Simulation summary

BiTeO4 (space group Cc)
functional: DD-r2SCANH with spin-orbit coupling
bandgap difference (lowest direct − fundamental, DD-r2SCANH): 0.13 eV

tetragonal K$_2$SiTe$_5$ (space group I4/mcm)
functional: DD-r2SCANH with spin-orbit coupling
bandgap difference (lowest direct − fundamental, DD-r2SCANH): 0.00 eV

O3-ScNaO$_2$
functional: DD-r2SCANH
bandgap difference (lowest direct − fundamental, DD-r2SCANH): 0.73 eV

orthorhombic InZnAgSe$_3$ (space group C222$_1$)
functional: DD-r2SCANH with spin-orbit coupling
bandgap difference (lowest direct − fundamental, DD-r2SCANH): 0.00 eV

tetragonal zinc diphosphide (ZnP$_2$) (space group P4$_1$2$_1$2)
functional: DD-r2SCANH with spin-orbit coupling
bandgap difference (lowest direct − fundamental, DD-r2SCANH): 0.12 eV

monoclinic lithium trivanadate (LiV$_3$O$_8$) (space group P2$_1$/m)
functional: DD-r2SCANH
bandgap difference (lowest direct − fundamental, DD-r2SCANH): 0.17 eV

rhombohedral tin sesquioxide (Sn$_2$O$_3$) (space group R$\bar{3}$)
functional: DD-r2SCANH with spin-orbit coupling
bandgap difference (lowest direct − fundamental, DD-r2SCANH): 0.32 eV

monoclinic CaSbF$_5$ (space group Cc)
functional: DD-r2SCANH with spin-orbit coupling
bandgap difference (lowest direct − fundamental, DD-r2SCANH): 0.02 eV

Sc3Ga5O12 (space group Cm)
functional: DD-r2SCANH with spin-orbit coupling
bandgap difference (lowest direct − fundamental, DD-r2SCANH): 0.00 eV

cubic gold(I) sulfide (Au$_2$S) (space group Pn$\bar{3}$m)
functional: DD-r2SCANH with spin-orbit coupling
bandgap difference (lowest direct − fundamental, DD-r2SCANH): 0.00 eV

orthorhombic calcium thiogallate (CaGa$_2$S$_4$) (space group Cccm)
functional: DD-r2SCANH with spin-orbit coupling
bandgap difference (lowest direct − fundamental, DD-r2SCANH): 0.12 eV

hexagonal antiperovskite Ba3SbN (space group P63/mmc)
functional: DD-r2SCANH with spin-orbit coupling
bandgap difference (lowest direct − fundamental, DD-r2SCANH): 0.00 eV

Sr3TeO6 (space group P21/c)
functional: DD-r2SCANH with spin-orbit coupling
bandgap difference (lowest direct − fundamental, DD-r2SCANH): 0.19 eV

orthorhombic ZnMgS$_2$ (space group Pna2$_1$)
functional: DD-r2SCANH with spin-orbit coupling
bandgap difference (lowest direct − fundamental, DD-r2SCANH): 0.00 eV

tetragonal In$_2$TeS$_2$ (space group I4$_1$md)
functional: DD-r2SCANH with spin-orbit coupling
bandgap difference (lowest direct − fundamental, DD-r2SCANH): 0.00 eV

In(IO3)2(OH)·H2O (space group P-1)
functional: DD-r2SCANH with spin-orbit coupling
bandgap difference (lowest direct − fundamental, DD-r2SCANH): 0.21 eV

orthorhombic ZrLu$_2$O$_5$ (space group Cmcm)
functional: DD-r2SCANH with spin-orbit coupling
bandgap difference (lowest direct − fundamental, DD-r2SCANH): 0.16 eV

monoclinic silicon disulfide (SiS$_2$) (space group P2$_1$/c)
functional: DD-r2SCANH
bandgap difference (lowest direct − fundamental, DD-r2SCANH): 0.22 eV

wurtzite-derived WZn$_3$N$_4$
functional: DD-r2SCANH with spin-orbit coupling
bandgap difference (lowest direct − fundamental, DD-r2SCANH): 0.20 eV

cubic YRbCs$_2$F$_6$ (space group Fm$\bar{3}$m)
functional: DD-r2SCANH with spin-orbit coupling
bandgap difference (lowest direct − fundamental, DD-r2SCANH): 0.02 eV

Cd3Te2S (space group Imm2)
functional: DD-r2SCANH with spin-orbit coupling
bandgap difference (lowest direct − fundamental, DD-r2SCANH): 0.00 eV

monoclinic MgAg$_2$SiS$_4$ (space group Pc)
functional: DD-r2SCANH with spin-orbit coupling
bandgap difference (lowest direct − fundamental, DD-r2SCANH): 0.11 eV

Mg3CdS4 (space group I-42m)
functional: DD-r2SCANH with spin-orbit coupling
bandgap difference (lowest direct − fundamental, DD-r2SCANH): 0.00 eV

monoclinic Sc$_2$O$_5$Te (space group P2$_1$/c)
functional: DD-r2SCANH with spin-orbit coupling
bandgap difference (lowest direct − fundamental, DD-r2SCANH): 0.12 eV

trigonal Sb$_3$TeI$_4$Cl$_3$ (space group P3m1)
functional: DD-r2SCANH with spin-orbit coupling
bandgap difference (lowest direct − fundamental, DD-r2SCANH): 0.29 eV

orthorhombic SnZrO$_4$ (space group Cmmm)
functional: DD-r2SCANH with spin-orbit coupling
bandgap difference (lowest direct − fundamental, DD-r2SCANH): 0.00 eV

cubic Zn$_3$HgS$_4$ (space group P$\bar{4}$3m)
functional: DD-r2SCANH with spin-orbit coupling
bandgap difference (lowest direct − fundamental, DD-r2SCANH): 0.00 eV

zincblende magnesium sulfide
functional: DD-r2SCANH
bandgap difference (lowest direct − fundamental, DD-r2SCANH): 0.00 eV

tetragonal Sr$_3$Ge$_2$O$_7$ (space group I4/mmm)
functional: DD-r2SCANH with spin-orbit coupling
bandgap difference (lowest direct − fundamental, DD-r2SCANH): 0.53 eV

monoclinic Nb$_2$Sn$_3$CdO$_9$ (space group Cm)
functional: DD-r2SCANH with spin-orbit coupling
bandgap difference (lowest direct − fundamental, DD-r2SCANH): 0.27 eV

double perovskite UMgBa$_2$O$_6$
functional: DD-r2SCANH with spin-orbit coupling
bandgap difference (lowest direct − fundamental, DD-r2SCANH): 0.01 eV

β-barium orthotitanate
functional: DD-r2SCANH with spin-orbit coupling
bandgap difference (lowest direct − fundamental, DD-r2SCANH): 0.13 eV